Simulation summary

| Crystal | System | Theory | Remark | Result |
|---|---|---|---|---|
| gaseous YCl | name: yttrium monochloride | ωB97M-V//ωB97X-D3(BJ) | - | E(cation, optimized) − E(cation, neutral geometry) -0.04 eV; ΔE_relax (anion, neutral geometry → anion geometry) -0.13 eV |
| gaseous Nb(vinyl)F4 | name: tetrafluoro(vinyl)niobium | ωB97M-V//ωB97X-D3(BJ) | - | E(cation, optimized) − E(cation, neutral geometry) -1.23 eV; ΔE_relax (anion, neutral geometry → anion geometry) -0.60 eV |
| gaseous Ni(O2CH)2 | name: bis(formato)nickel | ωB97M-V//ωB97X-D3(BJ) | a ground state's spin is unsure | E(cation, optimized) − E(cation, neutral geometry) -1.00 eV; ΔE_relax (anion, neutral geometry → anion geometry) -0.76 eV |
| gaseous SnEt2 | name: diethyltin | ωB97M-V//ωB97X-D3(BJ) | - | E(cation, optimized) − E(cation, neutral geometry) -0.37 eV; ΔE_relax (anion, neutral geometry → anion geometry) -0.08 eV |
| gaseous SnCl3(NH2) | name: amidotrichlorotin | ωB97M-V//ωB97X-D3(BJ) | - | E(cation, optimized) − E(cation, neutral geometry) -0.97 eV; ΔE_relax (anion, neutral geometry → anion geometry) -1.41 eV |
| gaseous ScHEt2 | name: diethylhydridoscandium | ωB97M-V//ωB97X-D3(BJ) | - | E(cation, optimized) − E(cation, neutral geometry) -0.83 eV |
| gaseous Zn(SiH3)2 | name: bis(silyl)zinc | ωB97M-V//ωB97X-D3(BJ) | - | E(cation, optimized) − E(cation, neutral geometry) -0.53 eV |
| gaseous CuCl(PF3) | name: chloro(trifluorophosphine)copper | ωB97M-V//ωB97X-D3(BJ) | - | E(cation, optimized) − E(cation, neutral geometry) -0.19 eV; ΔE_relax (anion, neutral geometry → anion geometry) -0.75 eV |
| gaseous RuI2(CO)2 | name: dicarbonyldiiodoruthenium | ωB97M-V//ωB97X-D3(BJ) | - | E(cation, optimized) − E(cation, neutral geometry) -0.10 eV; ΔE_relax (anion, neutral geometry → anion geometry) -0.93 eV |
| gaseous Te(OH) | name: hydroxotellurium | ωB97M-V//ωB97X-D3(BJ) | - | E(cation, optimized) − E(cation, neutral geometry) -0.09 eV; ΔE_relax (anion, neutral geometry → anion geometry) -0.12 eV |
| gaseous GeMe(NH2)3 | name: triamino(methyl)germane | ωB97M-V//ωB97X-D3(BJ) | - | E(cation, optimized) − E(cation, neutral geometry) -0.69 eV |
| gaseous Cu(vtms) | name: (vinyltrimethylsilane)copper | ωB97M-V//ωB97X-D3(BJ) | - | ΔE_relax (cation, neutral geometry → rearranged cation geometry) -0.50 eV; anion relaxation energy, E(relaxed) − E(at neutral geometry), for an anion in loosely bound fragments -0.68 eV |
| gaseous TaO(NH2)3 | name: triamidooxotantalum | ωB97M-V//ωB97X-D3(BJ) | - | E(cation, optimized) − E(cation, neutral geometry) -0.20 eV |
| gaseous Ag(CO) | name: carbonylsilver | ωB97M-V//ωB97X-D3(BJ) | - | E(cation, optimized) − E(cation, neutral geometry) -0.52 eV; anion relaxation energy, E(relaxed) − E(at neutral geometry), for an anion in loosely bound fragments -0.18 eV |
| gaseous Al(allyl)2 | name: bis(allyl)aluminium | ωB97M-V//ωB97X-D3(BJ) | - | E(cation, optimized) − E(cation, neutral geometry) -0.95 eV; ΔE_relax (anion, neutral geometry → anion geometry) -0.38 eV |
| gaseous BMe(NH3) | name: ammine(methyl)boron | ωB97M-V//ωB97X-D3(BJ) | - | E(cation, optimized) − E(cation, neutral geometry) -0.51 eV |
| gaseous CF2I2 | name: difluorodiiodomethane | ωB97M-V//ωB97X-D3(BJ) | - | ΔE_relax (cation, neutral geometry → rearranged cation geometry) -0.32 eV; ΔE_relax (anion, neutral geometry → anion geometry) -0.96 eV |
| gaseous SnCl2(NCMe) | name: (acetonitrile)dichlorotin | ωB97M-V//ωB97X-D3(BJ) | - | E(cation, optimized) − E(cation, neutral geometry) -1.05 eV; anion relaxation energy, E(relaxed) − E(at neutral geometry), for an anion in loosely bound fragments -1.10 eV |
| gaseous GeMe(OMe)2 | name: dimethoxo(methyl)germanium | ωB97M-V//ωB97X-D3(BJ) | - | E(cation, optimized) − E(cation, neutral geometry) -1.32 eV; ΔE_relax (anion, neutral geometry → anion geometry) -0.78 eV |
| gaseous Ta(SH)4 | name: tetrakis(sulfanyl)tantalum | ωB97M-V//ωB97X-D3(BJ) | - | E(cation, optimized) − E(cation, neutral geometry) -0.46 eV |
| gaseous Rh(Me-amd)2 | name: bis(N,N'-dimethylacetamidinato)rhodium | ωB97M-V//ωB97X-D3(BJ) | a ground state's spin is unsure; spin-contaminated | E(cation, optimized) − E(cation, neutral geometry) -0.16 eV |
| gaseous SnMe3(Me-amd) | name: (N,N'-dimethylacetamidinato)trimethyltin | ωB97M-V//ωB97X-D3(BJ) | - | E(cation, optimized) − E(cation, neutral geometry) -0.35 eV |
| gaseous LuS | name: lutetium monosulfide | ωB97M-V//ωB97X-D3(BJ) | - | E(cation, optimized) − E(cation, neutral geometry) -0.02 eV; ΔE_relax (anion, neutral geometry → anion geometry) -0.08 eV |
| gaseous Sn(NH2)3 | name: triamidotin | ωB97M-V//ωB97X-D3(BJ) | a structure keeps a stray imaginary mode | E(cation, optimized) − E(cation, neutral geometry) -0.98 eV |
| gaseous ZnI2 | name: zinc diiodide | ωB97M-V//ωB97X-D3(BJ) | - | E(cation, optimized) − E(cation, neutral geometry) -0.10 eV; ΔE_relax (anion, neutral geometry → anion geometry) -0.96 eV |
| gaseous SiMe(OEt)2 | name: diethoxo(methyl)silicon | ωB97M-V//ωB97X-D3(BJ) | - | E(cation, optimized) − E(cation, neutral geometry) -1.55 eV; ΔE_relax (anion, neutral geometry → anion geometry) -0.72 eV |
| gaseous AlH2(AsH3) | name: (arsine)dihydridoaluminium | ωB97M-V//ωB97X-D3(BJ) | - | E(cation, optimized) − E(cation, neutral geometry) -0.81 eV; ΔE_relax (anion, neutral geometry → anion geometry) -0.40 eV |
| gaseous SiF3(dmp) | name: (3-dimethylaminopropyl)trifluorosilane | ωB97M-V//ωB97X-D3(BJ) | - | ΔE_relax (cation, neutral geometry → rearranged cation geometry) -1.90 eV |
| gaseous Mo(dmae)2 | name: bis(2-dimethylaminoethoxo)molybdenum | ωB97M-V//ωB97X-D3(BJ) | a ground state's spin is unsure | E(cation, optimized) − E(cation, neutral geometry) -0.76 eV |
| gaseous PCl2(NHtBu) | name: (tert-butylamino)dichlorophosphine | ωB97M-V//ωB97X-D3(BJ) | the ion is at best metastable | E(cation, optimized) − E(cation, neutral geometry) -0.79 eV |
| gaseous SCl2 | name: sulfur dichloride | ωB97M-V//ωB97X-D3(BJ) | - | E(cation, optimized) − E(cation, neutral geometry) -0.15 eV; ΔE_relax (anion, neutral geometry → anion geometry) -1.69 eV |
| gaseous AlPhCl | name: chloro(phenyl)aluminium | ωB97M-V//ωB97X-D3(BJ) | - | E(cation, optimized) − E(cation, neutral geometry) -0.92 eV; ΔE_relax (anion, neutral geometry → anion geometry) -0.45 eV |